[transition-state theory on optB88-vdW//r2SCAN+rVV10] non-crystalline SiO2 with 4.1 surface OH groups per square nanometer, trimethylindium adsorbed on a full inhibitor layer of (dimethylamino)trimethylsilane (bound by SiMe3(NMe2) + H* → SiC3H9* + C2H7N; 2.8 per nm²), 10 Pa gas pressure, 1.45 nm² cell (remark: not checked against measurements; one patch of a glass that a learned potential made; the slab has a lower form; with estimated vibrations): base-10 logarithm of the equilibrium fractional coverage of the intact adsorbate at 250 °C, without reactions = -6.1
[transition-state theory on r2SCAN+rVV10] β-Si3N4(0001) with 6.0 OH and 6.0 NH per nm², HfCl4 adsorbed on a full inhibitor layer of (dimethylamino)trimethylsilane (bound by SiMe3(NMe2) + H* → SiC3H9* + C2H7N; 2.0 per nm²), less one molecule per cell,, 1.50 nm² cell, gas at 10 Pa (remark: not checked against measurements; the slab has a lower form; with estimated vibrations): base-10 logarithm of the equilibrium fractional coverage of the intact adsorbate at 250 °C, without reactions = 0.0
[transition-state theory on optB88-vdW//r2SCAN+rVV10] W(110) (clean surface), isopropoxodimethylaluminium adsorbed on a full inhibitor layer of bis(dimethylamino)dimethylsilane (bound by SiMe2(NMe2)2 → SiC4H12N* + C2H6N*; 1.3 per nm²), less one molecule per cell,, 10 Pa gas pressure, 1.48 nm² cell (remark: not checked against measurements; with estimated vibrations): base-10 logarithm of the equilibrium fractional coverage of the intact adsorbate at 250 °C, without reactions = 0.0